With DFT (r2SCAN), we obtain for BaAlSn [P63/mmc] a plasma frequency of 2.53 eV, a rms Fermi velocity of 3.75 ×10⁵ m/s, a resistivity times mean free path of 29.7 ×10⁻¹⁶ Ω m², a lowest plasma frequency of 2.25 eV, a highest plasma frequency of 2.67 eV and a resistivity times mean free path along best axis of 26.3 ×10⁻¹⁶ Ω m².
With DFT (r2SCAN), we obtain for Zr3Ti [Pmmn] a states at the Fermi level of 0.86 per eV per atom.